formula & space group & case & method & remark & result \\
\hline
In5P2AsSb2 & Cm & O substituting for P, 1 in 6 & HSE06 hybrid DFT & - & calculated widest band gap in the vicinity of the Fermi level 0.290 eV; calculated electronic gap between occupied and empty levels 0.000 eV \\
PdAg$_{8}$ & I4/mmm & neutral silver self-interstitial ($\mathrm{Ag_{i}}$), 27-atom cell, Pd-rich growth conditions & DFT (PBEsol) & doubtful: the cell, or its vacuum, may be too small for this result & formation enthalpy 5.25 eV \\